Simulation summary

NiV2S4 (C2/m), (001) surface, 15.6 Å film by DFT (PBEsol) => specific surface energy 1.81 J m-2
BaY<sub>2</sub>Ag<sub>3</sub> (P4/mmm), (110)-oriented surface, 10.5 Å film by DFT-LDA (remark: doubtful: it includes the strain energy of another functional's geometry) => specific surface energy 1.04 J m-2
CsZnInCl6 (P312), (11-20) surface, 12.9 Å film by DFT-LDA (remark: doubtful: it includes the strain energy of another functional's geometry) => specific surface energy 0.19 J m-2
YSeO3F (P21/m), (010) surface, 7.0 Å film by CHGNet 0.3.0 (machine-learned potential) => specific surface energy 0.27 J m-2
Cd2Hg2ZnS5 (Cm), (010) surface, 6.1 Å film by HSE06 hybrid DFT => specific surface energy 0.35 J m-2
PtNiCu<sub>2</sub>Al<sub>6</sub> (Cm), (010)-oriented surface, 4.1 Å film by PET-OMat-S (machine-learned potential) => specific surface energy 1.29 J m-2
MgScZr2 (P4mm), (110) surface, 4.5 Å film by DFT (PBEsol) => specific surface energy 1.34 J m-2
Sc<sub>3</sub>SbSe<sub>2</sub> (C2/c), (010)-oriented surface, 11.7 Å film by HSE06 hybrid DFT (remark: doubtful: it includes the strain energy of another functional's geometry) => specific surface energy 0.85 J m-2
NaMg2AlS4 (I-42m), (100) surface, 15.0 Å film by BLYP (remark: doubtful: it includes the strain energy of another functional's geometry) => specific surface energy 0.65 J m-2
Cd<sub>2</sub>Hg<sub>3</sub>Te<sub>5</sub> (Imm2), (100)-oriented surface, 4.6 Å film by MACE-MPA-0 (machine-learned potential) => specific surface energy 0.10 J m-2
La3W2N6 (I4/mmm), (101) surface, 7.8 Å film by DFT (PBEsol) => specific surface energy 1.38 J m-2
CaSn<sub>2</sub> (R-3m), (11-20)-oriented surface, 8.8 Å film by DFT-LDA (remark: doubtful: it includes the strain energy of another functional's geometry) => specific surface energy 0.90 J m-2
Au<sub>2</sub>Pd<sub>3</sub>Sn<sub>2</sub> (C2/m), (001)-oriented surface, 6.5 Å film by HSE06 hybrid DFT (remark: doubtful: it includes the strain energy of another functional's geometry) => specific surface energy 0.90 J m-2
MgMnBi2S4Cl2 (C2/m), (010) surface, 7.7 Å film by DFT (PBEsol) (remark: not the ground state) => specific surface energy 0.42 J m-2
MgHfO3 (R-3), (10-11) surface, 4.4 Å film by r2SCAN meta-GGA => specific surface energy 0.97 J m-2
Zr<sub>3</sub>CoBi (P2<sub>1</sub>/m), (100)-oriented surface, 13.5 Å film by MS-B86bl (remark: doubtful: it includes the strain energy of another functional's geometry) => specific surface energy 1.09 J m-2